Q: What does r2SCAN give for Zr2Fe2Zn [Immm]?
A: The resistivity times mean free path along worst axis is 21.6 ×10⁻¹⁶ Ω m².

Q: What does r2SCAN give for Ag3SnF8 [C222]?
A: The resistivity times mean free path along worst axis is 651 ×10⁻¹⁶ Ω m² and the spin polarisation of current is -98 %.

Q: What does r2SCAN+rVV10 give for Y6Ge2SbSe3 [C2/m]?
A: The resistivity times mean free path along worst axis is 43.4 ×10⁻¹⁶ Ω m².

Q: What does r2SCAN give for MgRh3Ge7 [R-3c]?
A: The resistivity times mean free path along worst axis is 50.8 ×10⁻¹⁶ Ω m².

Task: estimate the r2SCAN result for YIrAl4 [Pmma].
Answer: resistivity times mean free path along worst axis 38.7 ×10⁻¹⁶ Ω m²

Task: estimate the r2SCAN result for Sc2Ir3Ge [R-3m].
Answer: resistivity times mean free path along worst axis 18.7 ×10⁻¹⁶ Ω m²

Task: estimate the r2SCAN result for LaAgSi [P63/mmc].
Answer: resistivity times mean free path along worst axis 189 ×10⁻¹⁶ Ω m²

Task: estimate the r2SCAN result for Sr2YHfO6 [P21/c].
Answer: resistivity times mean free path along worst axis 58.3 ×10⁻¹⁶ Ω m² and spin polarisation of current -100 %

Q: What does r2SCAN give for Sc6Si2AsSe3 [C2/m]?
A: The resistivity times mean free path along worst axis is 38.6 ×10⁻¹⁶ Ω m².

Q: What does r2SCAN give for BaPdAu11 [C2/m]?
A: The resistivity times mean free path along worst axis is 26.4 ×10⁻¹⁶ Ω m².

Task: estimate the r2SCAN result for Sc2RuIn [P4/mmm].
Answer: resistivity times mean free path along worst axis 23.6 ×10⁻¹⁶ Ω m²

Q: What does r2SCAN give for La4Ru2Ag [P1]?
A: The resistivity times mean free path along worst axis is 51.8 ×10⁻¹⁶ Ω m².

Task: estimate the r2SCAN result for Y5BSe4 [I4/m].
Answer: resistivity times mean free path along worst axis 24.7 ×10⁻¹⁶ Ω m²

Q: What does r2SCAN+rVV10 give for IrTeSe4 [C2/m]?
A: The resistivity times mean free path along worst axis is 29.6 ×10⁻¹⁶ Ω m².

Task: estimate the r2SCAN result for ordered Hf0.25Zr0.5Ti0.25 [I-4m2].
Answer: resistivity times mean free path along worst axis 9.09 ×10⁻¹⁶ Ω m² and spin polarisation of current 2 %

Task: estimate the r2SCAN result for Ba2AuIn [P4/mmm].
Answer: resistivity times mean free path along worst axis 23.6 ×10⁻¹⁶ Ω m²

Q: What does r2SCAN give for Rh2Al9 [P21/c]?
A: The resistivity times mean free path along worst axis is 37.5 ×10⁻¹⁶ Ω m².

Task: estimate the r2SCAN result for LaMg4Zn2 [Cmmm].
Answer: resistivity times mean free path along worst axis 18.5 ×10⁻¹⁶ Ω m²

Task: estimate the r2SCAN result for Ca2MgPd3Al4 [P-4m2].
Answer: resistivity times mean free path along worst axis 27.0 ×10⁻¹⁶ Ω m²

Q: What does r2SCAN give for Ca3MgIn [Cmcm]?
A: The resistivity times mean free path along worst axis is 24.5 ×10⁻¹⁶ Ω m².

Task: estimate the r2SCAN+rVV10 result for Cs3Hg2SnBr9 [P-3m1].
Answer: resistivity times mean free path along worst axis 222 ×10⁻¹⁶ Ω m²

Q: What does r2SCAN+U give for AlCrAsO6 [P-31c]?
A: The resistivity times mean free path along worst axis is 65.8 ×10⁻¹⁶ Ω m² and the spin polarisation of current is 100 %.

Task: estimate the r2SCAN result for Rh4B3 [R-3m].
Answer: resistivity times mean free path along worst axis 13.7 ×10⁻¹⁶ Ω m²

Q: What does r2SCAN give for CaAgZn [Imm2]?
A: The resistivity times mean free path along worst axis is 17.8 ×10⁻¹⁶ Ω m².

Task: estimate the r2SCAN result for ZrAu2Zn2 [Cmcm].
Answer: resistivity times mean free path along worst axis 31.3 ×10⁻¹⁶ Ω m²

Q: What does r2SCAN give for Nb2Ru5CuB2 [P4/mbm]?
A: The resistivity times mean free path along worst axis is 22.1 ×10⁻¹⁶ Ω m².

Q: What does r2SCAN give for Sc3AuZn8 [R3m]?
A: The resistivity times mean free path along worst axis is 26.4 ×10⁻¹⁶ Ω m².

Q: What does r2SCAN give for Y4MgAg5 [P4/mmm]?
A: The resistivity times mean free path along worst axis is 17.9 ×10⁻¹⁶ Ω m².

Q: What does r2SCAN give for LaHfN2 [R-3m]?
A: The resistivity times mean free path along worst axis is 17.7 ×10⁻¹⁶ Ω m².

Task: estimate the r2SCAN result for Sc2NH2 [P-3m1].
Answer: resistivity times mean free path along worst axis 16.9 ×10⁻¹⁶ Ω m²

Q: What does r2SCAN give for Mg2NbRh3 [P4/mmm]?
A: The resistivity times mean free path along worst axis is 26.8 ×10⁻¹⁶ Ω m².

Task: estimate the r2SCAN result for Sc2MgRh4Al [P4/mmm].
Answer: resistivity times mean free path along worst axis 15.4 ×10⁻¹⁶ Ω m²